Calculated properties

Crystal  Space group  System  Method  Remark  Result
gas-phase reaction Si(NHEt)(OMe)3 → SiH(OMe)3 + HN=CHMe  -  -  transition-state theory on ωB97M-V//PBE0-D3(BJ)  not checked against measurements  log10 of the high-pressure-limit rate constant in s⁻¹ at 200 °C -22.4; log10 of the high-pressure-limit rate constant in s⁻¹ at 300 °C -16.2; log10 of the high-pressure-limit rate constant in s⁻¹ at 400 °C -11.8
surface step CH₃C(O)CC(CH₂)O* + O* → CH₃C(O)CC(CH)O* + OH* on the (211) face of iridium  -  -  rev-vdW-DF2  this method missed its lab check  activation barrier from reactants adsorbed at infinite separation 1.53 eV
Mo (molybdenum)  Im-3m  substrate-free layer, 0.73 nm thick, parallel to the (111) plane, 8 atomic layers, with 5.8 Cl atoms/nm² adsorbed in an ordered layer on the top face, 300 K, current along [1-21]  RPBE on rescaled r2SCAN geometries  not checked against measurements  width-normalized ballistic conductance 5.84 G₀/nm; specific ballistic conductance Gb/A 0.617 ×10¹⁵ S/m²; Sharvin conductance per unit area relative to the bulk value 0.510; bulk-normalized conductivity (CRTA, same τ as bulk) 0.160; ballistic conductance normalised by that of the bare film for the same transport direction 0.811
amorphous In-Zn oxide (In:Zn = 1:2)  -  O atom (bonded to 2 In and 2 Zn; 3.21 Å from the defect) at an O vacancy (charge 0; the missing O was bonded to 4 In; nearest metals In at 1.7 Å, In at 1.8 Å, In at 2.5 Å, Zn at 2.9 Å and In at 2.9 Å)  HSE06 on r2SCAN geometries  such values missed their lab check; a learned potential made the glass; includes a lasting rearrangement of the glass  ¹⁷O QCC (C_Q) 2.53 MHz
Mg-W co-doped wurtzite GaN with 6.25% Mg and 2.08% W on the cation sites  -  stress-free, one quasi-random Ga44Mg3WN48 cell  r2SCAN  the same calculation in r2SCAN+rVV10 missed its lab check  ε∞ (E ⊥ c) 5.47; electronic contribution-only relative permittivity ε∞,33, 3 ∥ c 5.68
amorphous InGaZnO4 (cooled at 270 K/ps)  -  O atom (bonded to 2 In, 1 Ga and 1 Zn; to 2 In and 1 Ga without the defect; 3.74 Å from the defect) at interstitial H (charge +1; as a hydroxyl; nearest metals Zn at 2.3 Å, Zn at 2.4 Å, Ga at 2.5 Å, Ga at 2.8 Å and In at 3.2 Å)  HSE06 on r2SCAN geometries  such values missed their lab check; a learned potential made the glass  ¹⁷O QCC (C_Q) 5.09 MHz
AlH₂I adsorbed on the Al/Sc termination of Al₃Sc(111)  -  -  detailed balance with unit sticking on rev-vdW-DF2  this method missed its lab check on binding energies; some starts fell apart, so it may be short-lived  log10 of the thermal desorption rate constant k_des in s⁻¹ at 200 °C -3.0; log10 of the thermal desorption rate constant k_des in s⁻¹ at 300 °C 0.4; log10 of the thermal desorption rate constant k_des in s⁻¹ at 400 °C 2.7
monoclinic β-Ga₂O₃ (C2/m) with 2.78% of the O atoms replaced by F (1.6×10²¹ cm⁻³)  -  periodic array of neutral dopants, site beside 3 Ga (1 of them tetrahedral), at the undoped r2SCAN lattice, site symmetry m, no spin-orbit coupling  HSE06 on r2SCAN geometries  not checked against measurements; another form is close in energy, and other methods may prefer it  cell volume times rms matrix element of the dopant potential between conduction states separated by 0.67 Å⁻¹ and lying 1.21 eV from the band edge 55 eV Å³